Q: What does DFT-PBEsol give for copper at the coincidence-lattice interface of rhodium (111) with the titanium-terminated (111) face of TiN (A = 1.00 nm² per solute, coincidence lattice of 16:13 surface meshes, azimuthal rotation 13.9°, TiN strained by -0.4% and -0.4%) (remark: the same calculation in r2SCAN missed its lab check; an idealized interface, with no sites tried inside the TiN; the conductor would break within itself first)?
A: The Rice-Wang change in work of separation per solute atom, solute on the Rh fracture surface (negative if embrittling) is -0.26 eV.

Task: estimate the LAK on r²SCAN geometries result for a Zn atom (bonded to 4 O at 1.87 to 2.14 Å) in a-InGaZnO₄ model prepared by cooling at 270 K/ps (pristine structure from quench run 5) (remark: such values missed their lab check; a learned potential made the glass).
Answer: ⁶⁷Zn C_Q 30.8 MHz

Task: estimate the DFT-r2SCAN result for nitrogen at the coincidence-lattice interface between Ru(0001) and the O-terminated (0001) face of α-quartz SiO₂ (minimum-energy interstitial site, 1 solute atom/0.82 nm², supercell matching 13:4 surface cells, rotation θ = 13.9°, ε(SiO₂) = -0.9%, -0.9%) (remark: not checked against measurements; an idealized interface, with no sites tried inside the SiO2).
Answer: E_seg vs. interstitial solute in bulk Ru (E_seg < 0: segregation favored) -1.93 eV

Q: What does ωB97M-V//r²SCAN+rVV10 give for CO on the hydroxylated (001) facet of monoclinic-phase HfO₂ bearing 7.6 bridging OH nm⁻² (not dissociated, surface concentration 0.95E14 cm-2) (remark: not checked against measurements)?
A: The adsorption energy (negative if bound) is -0.37 eV.

Q: What does r²SCAN+rVV10//rev-vdW-DF2 give for CHNC(CH₃)NC* dissociation to CNC(CH₃)NC* + H* at the (111) surface of nickel (remark: not checked against measurements)?
A: The reaction energy with each species adsorbed separately is -0.70 eV.

Task: estimate the DFT-HSE06 result for the (C_{O}–P_{Si}) defect complex in alpha-quartz SiO₂ (charge +1, spin 1, about C1 symmetry, nucleus: O with 1 P at 1.53 Å and 1 Si at 1.68 Å, 2.65 Å from the atom with the most spin).
Answer: N_p↑ − N_p↓ in the atom's PAW sphere 0.028 electrons

Task: estimate the optB88-vdW//r²SCAN+rVV10 result for the reaction N-H* + AsH3 → N-AsH2* + H2 on a-Si₂N₂O (NH₂: 1.7 nm⁻², OH: 3.4 nm⁻², NH: 3.4 nm⁻²) (A = 1.18 nm² per cell) (remark: not checked against measurements; its edge-sharing tetrahedra may be unusually reactive; one patch of a glass that a learned potential made; the slab has a lower form).
Answer: reaction energy from the separated reactants to the adsorbed products 0.28 eV, energy of the separated products relative to the separated reactants 0.30 eV and product desorption energy 0.02 eV

Task: estimate the CCSD(T)//ωB97X-D3(BJ) result for the gas-phase dissociative electron attachment e⁻ + BEtCl2 → BCl2⁻ + C2H5 (remark: not checked against measurements).
Answer: thermochemical threshold at 0 K 2.95 eV

Q: What does r²SCAN+rVV10 give for a shorted capacitor of polar (Pca21) HfO2 (001) between N-ended TaN(111) electrodes (8 cation planes thick, rock-salt TaN strained to fit the film, abrupt single-domain model, polarization counted from cubic fluorite, at the interface that the polarization points toward) (remark: not checked against measurements; an electrode reconstructed; the film reconstructed here)?
A: The O(film)–Ta(electrode) contacts per unit interface area is 3.8 per nm², the min. contact length (film O to electrode Ta) is 2.00 Å, the mean contact distance between the film's oxygen and the electrode's tantalum atoms is 2.10 Å, the Hf(film)–N(electrode) contacts per unit interface area is 14.0 per nm², the min. contact length (film Hf to electrode N) is 2.19 Å and the mean contact distance between the film's hafnium and the electrode's nitrogen atoms is 2.40 Å.

Q: What does r²SCAN ΔSCF on HSE06 geometries give for a Si atom (bonded to 1 H at 1.50 Å, 1 O at 1.75 Å and 3 Si at 2.35 to 2.54 Å; bonded to the added H; 0.4 Å into the Si from the interface) at interstitial H (charge -1; 0.6 Å into the amorphous SiO2 from the interface) in a stack of SiO₂/Si(111) (remark: atoms' shifts narrowly missed their lab check; one small model of the interface; the frozen core made Si's shifts 12% too large in test molecules)?
A: The Si 2p core-level shift relative to the same atom in the defect-free structure is -0.88 eV.

Q: What does RPBE on rescaled r²SCAN geometries give for an isolated 1.21 nm thick (100) slab of tetragonal NbAs [No. 109] (thickness of 7 atomic planes) (remark: functionals differ widely on its moments)?
A: The Fermi-level DOS per atom is 0.503 states/(eV atom).

Q: What does PBEsol (partly with r²SCAN force constants) + T-matrix and Boltzmann transport give for a Ca_{Ga} center in alpha-GaN (-1 charge state, 1 × 10²⁰ defects per cm³, excluding phonon scattering by free carriers) (remark: the same calculation in r2SCAN missed its lab check on dopants that give free carriers; the defect's scattering is probably a little low)?
A: The κ_L (⊥ c, 300 K) is 131 W/m·K and the c-axis lattice thermal conductivity κ_L at room temperature is 123 W/m·K.